Formula & Space group & System & Method & Remark & Result \\
\hline
Mg0.857Zn0.143V2O6 & C2/m, no. 12 & randomly substituted solid solution & HSE06 & - & calculated band gap with spin-orbit coupling 4.10 eV; calculated least direct gap 4.12 eV; calculated gap bowing 0.14 eV \\
SnCdCu2Se2S2 & Fmm2, no. 42 & Co incorporated on the Sn sublattice & r²SCAN with HSE06 band edges & - & unpaired electrons (charge 0) 1; unpaired electrons (charge -1) 4 \\
(101)-oriented CoKCs2F6 surface & Immm, no. 71 & top layer half a plane of K, then Cs & r²SCAN+U & - & surface energy 0.4 J/m2 \\
(100)-oriented C7H9Cl4Hg2NO surface & P-1, no. 2 & top layer H2Cl, then CCl, H, C, C, N and Hg2C3H3 & r²SCAN+rVV10 & - & filled surface states above valence top 0.29 eV; tensile surface stress averaged over directions 0.0 N/m \\
Sc2SiSe & Cmcm, no. 63 & neutral Se vacancy, Se-rich & r²SCAN & - & defect formation energy 4.4 eV \\
Ca4CN4 & Pnma, no. 62 & N vacancy, site 4c at 0.5 0.25 0.62 & r²SCAN with HSE06 band edges & further charges may be stable & emission width at 300 K (electron capture at charge +2) 0.42 eV \\
InGa2Cl7 & Pna21 & (100) surface, ending in Cl over Cl, Cl and InGa & r²SCAN+rVV10 & - & surface energy 0.1 J/m2 \\
VRh2Te6 & C2/m, no. 12 & - & HSE06 & - & calculated layer band gap 0.07 eV \\